{"compound": "SnSi₃", "space_group": "P4̄m2", "system": "-1.5% uniaxial strain along [100]", "method": "PET-MAD-S 1.6 (machine-learned potential)", "strain-induced change in total energy [meV per atom]": 2.021, "uniaxial stress σ (positive in tension) [GPa]": -1.761}
{"compound": "Cs2AgBiBr6", "space_group": "Fm-3m", "system": "+1.5% biaxial strain in the (001) plane, other dimensions held", "method": "PBEsol", "strain-induced change in total energy [meV per atom]": 2.701, "⟨σ∥⟩ (tension positive) [GPa]": 0.828}
{"compound": "Ag₂O₃", "space_group": "Fdd2", "system": "-3% biaxial strain in the (100) plane, other dimensions held", "method": "optB88-vdW", "remark": "doubtful: it relaxed to a cell whose proportions differ from the given one's by over 8%", "strain-induced change in total energy [meV per atom]": 17.03, "⟨σ∥⟩ (tension positive) [GPa]": -7.635}
{"compound": "InGa6P7", "space_group": "R3m", "system": "+1% biaxial strain in the (0001) plane", "method": "r2SCAN", "strain-induced change in total energy [meV per atom]": 2.466, "⟨σ∥⟩ (tension positive) [GPa]": 1.849}